Computed values

When Li4Ge4Ta3NbO20 (Pm) is calculated with PBEsol (remark: doubtful: it includes the strain energy of another functional's geometry), the LiGeNbO₅–LiGeTaO₅ mixing energy (Pnma endmembers as reference) is 0.424 meV per atom.